A Cl atom (bonded to Hf; one of 2 alike) of intact adsorbed HfCl4 on aminated monoclinic HfO2(001), with 3.8 bridging NH2 and 3.8 bridging OH per nm² (coverage 0.95 per nm²) was studied in r²SCAN ΔSCF on r²SCAN+rVV10 geometries (remark: its lab check passed, but had no case like this; the surface is metastable, as it has a lower form), where its Cl 2p3/2 BE (vs. E_vac of the adsorbate-free surface, one-point calibration to experiment) equals 203.13 eV. A Cl atom (in ClH2Si; bonded to Si) of reacted SiH2Cl2 (split into ClH2Si (on Si) and Cl (on Si)) on bare Si(111), with adatoms and rest atoms (2×2) (coverage 0.65 per nm²) was studied in PBEsol ΔSCF on r²SCAN+rVV10 geometries (remark: its lab check passed, but had no case like this; the real surface's full reconstruction is left out; other products may be lower), where its Cl 2p3/2 BE (vs. E_vac of the adsorbate-free surface, one-point calibration to experiment) equals 204.40 eV.